CoPdNi (P3m1) | PBE | polycrystalline P-wave velocity: 5.448 km/s | speed of sound (shear waves, polycrystal): 2.872 km/s | elastic Debye temperature θD: 410.9 K
Pt | r2SCAN | polycrystalline P-wave velocity: 4.045 km/s | speed of sound (shear waves, polycrystal): 1.619 km/s | elastic Debye temperature θD: 219.9 K [expt.: longitudinal speed of sound 4.15 km/s, transverse speed of sound 1730 m/s (293 K), Debye temperature 233 K (calorimetric, low temperature)]